DFT results

Sc5Fe (space group C2/m) / DFT (r2SCAN) (remark: metallic, and in good metals electrons carry most of the heat) / bulk over shear modulus: 1.69 / longitudinal sound speed: 5.46 km/s / transverse sound speed: 3.14 km/s / mean sound speed: 3.48 km/s / Debye temperature: 371 K / minimum lattice thermal conductivity: 0.84 W/(m K)
RhPd2Sb4 (space group C2/m) / DFT (r2SCAN) (remark: metallic, and in good metals electrons carry most of the heat) / bulk over shear modulus: 2.35 / longitudinal sound speed: 4.31 km/s / transverse sound speed: 2.25 km/s / mean sound speed: 2.52 km/s / Debye temperature: 269 K / minimum lattice thermal conductivity: 0.63 W/(m K)
Sc5IrPd2 (space group I4/mcm) / DFT (r2SCAN) (remark: metallic, and in good metals electrons carry most of the heat) / bulk over shear modulus: 4.70 / longitudinal sound speed: 4.42 km/s / transverse sound speed: 1.80 km/s / mean sound speed: 2.04 km/s / Debye temperature: 224 K / minimum lattice thermal conductivity: 0.61 W/(m K)
ZnIn4Ga (space group I422) / DFT (r2SCAN) (remark: metallic, and in good metals electrons carry most of the heat) / bulk over shear modulus: 7.39 / longitudinal sound speed: 2.80 km/s / transverse sound speed: 0.95 km/s / mean sound speed: 1.08 km/s / Debye temperature: 113 K / minimum lattice thermal conductivity: 0.32 W/(m K)
Mg2MoGa3 (space group Cmcm) / DFT (r2SCAN) (remark: metallic, and in good metals electrons carry most of the heat) / bulk over shear modulus: 1.67 / longitudinal sound speed: 5.57 km/s / transverse sound speed: 3.21 km/s / mean sound speed: 3.57 km/s / Debye temperature: 409 K / minimum lattice thermal conductivity: 0.99 W/(m K)
Ca6GaSb2 (space group P-62m) / r2SCAN+rVV10 (remark: metallic, and in good metals electrons carry most of the heat) / bulk over shear modulus: 1.84 / longitudinal sound speed: 4.42 km/s / transverse sound speed: 2.48 km/s / mean sound speed: 2.76 km/s / Debye temperature: 263 K / minimum lattice thermal conductivity: 0.53 W/(m K)
LaPtF7 (space group P21/c) / DFT (r2SCAN) / bulk over shear modulus: 1.80 / longitudinal sound speed: 3.60 km/s / transverse sound speed: 2.03 km/s / mean sound speed: 2.26 km/s / Debye temperature: 269 K / minimum lattice thermal conductivity: 0.68 W/(m K)
Fe2IrPd2Pt2 (space group C2/m) / DFT (r2SCAN) (remark: metallic, and in good metals electrons carry most of the heat) / bulk over shear modulus: 2.71 / longitudinal sound speed: 4.67 km/s / transverse sound speed: 2.32 km/s / mean sound speed: 2.60 km/s / Debye temperature: 319 K / minimum lattice thermal conductivity: 0.88 W/(m K)
monocalcium aluminate (space group P63) / DFT (r2SCAN) / bulk over shear modulus: 1.83 / longitudinal sound speed: 7.06 km/s / transverse sound speed: 3.97 km/s / mean sound speed: 4.42 km/s / Debye temperature: 563 K / minimum lattice thermal conductivity: 1.5 W/(m K)
Na2Ca2Ta3O10 (space group I4/mmm) / DFT (r2SCAN) (remark: metallic, and in good metals electrons carry most of the heat) / bulk over shear modulus: 2.27 / longitudinal sound speed: 5.82 km/s / transverse sound speed: 3.07 km/s / mean sound speed: 3.43 km/s / Debye temperature: 434 K / minimum lattice thermal conductivity: 1.2 W/(m K)
CrP3O9 (space group C2/c) / r2SCAN+U / bulk over shear modulus: 1.33 / longitudinal sound speed: 7.00 km/s / transverse sound speed: 4.29 km/s / mean sound speed: 4.73 km/s / Debye temperature: 611 K / minimum lattice thermal conductivity: 1.6 W/(m K)
Cr2Ir3B5 (space group Imm2) / DFT (r2SCAN) (remark: metallic, and in good metals electrons carry most of the heat) / bulk over shear modulus: 1.62 / longitudinal sound speed: 6.30 km/s / transverse sound speed: 3.67 km/s / mean sound speed: 4.07 km/s / Debye temperature: 563 K / minimum lattice thermal conductivity: 1.6 W/(m K)